Calculated properties

r²SCAN+rVV10 gives a freestanding Hf0.5Zr0.5O2 membrane with (101) faces and 4 cation layers, derived from the polar oIII polymorph (Pca2_1) (spontaneous polarization along c, Hf/Zr/Hf/Zr plane sequence, 3 H2O/37 Å² adsorbed on each face, 1 H⁺/37 Å² shifted from the + face to the − face) (remark: not checked against measurements) a surface energy (mean of both faces, relative to the crystal and free H2O at 0 K) of -0.11 J/m2, an energy relative to the bulk monoclinic (P21/c) phase and free H2O at 0 K of -22.3 meV per cation, an energy of the crystal that it was cut from relative to the bulk monoclinic (P21/c) phase of 38.7 meV per cation and an energy change from the bare film (per cell, taking up H2O, negative if favorable) of -10.013 eV.
HSE06 on r²SCAN+rVV10 geometries gives a free-standing ZrO2 slab (parent phase: monoclinic P21/c, orientation: (001), cation layers: 6) (1x2 slab supercell without adsorbates) (remark: not checked against measurements) a surface energy (mean of both faces) of 1.36 J/m2, an energy relative to the bulk monoclinic (P21/c) phase of 380.7 meV per cation and a magnitude of the difference between its faces' vacuum levels of 0.00 eV.
LDA on r²SCAN+rVV10 geometries predicts that a freestanding (001)-oriented tetragonal HfO2 (P42/nmc) thin film with a thickness of 6 cation layers (Miller indices refer to a 3.6 × 3.6 × 5.2 Å cell, 2 O per 25 Å² cell on each surface replaced by 2 F each) (remark: not checked against measurements; it may have no barrier to the lower form; only metastable) has a surface energy (mean of both faces, relative to the crystal and free HF and H2O at 0 K) of -1.00 J/m2, an energy relative to the bulk monoclinic (P21/c) phase and free HF and H2O at 0 K of -148.9 meV per cation, an energy change from the bare film (per O replaced by 2 F, taking up HF and giving off H2O, negative if favorable) of -2.177 eV and a magnitude of the difference between its faces' vacuum levels of 0.00 eV.
RPBE//rev-vdW-DF2 gives the (310) surface of CoSi (space group P213) (outer planes as cut: Si/Co/Co/Si at depths of 0.0/0.1/0.2/0.3 Å) (remark: not checked against measurements) a surface energy of 1.82 J/m2.
r²SCAN on r²SCAN+rVV10 geometries predicts that an unsupported ultrathin film of rutile-phase TiO2 (P42/mnm) consisting of 10 cation planes parallel to (001) (2×2 surface supercell (84 Å²), each surface carrying 4 substitutional NH on O sites) (remark: not checked against measurements) has a surface energy (mean of both faces, relative to the crystal and free NH3 and H2O at 0 K) of 2.26 J/m2 and an energy change from the bare film (per O replaced by NH, taking up NH3 and giving off H2O, negative if favorable) of 1.084 eV.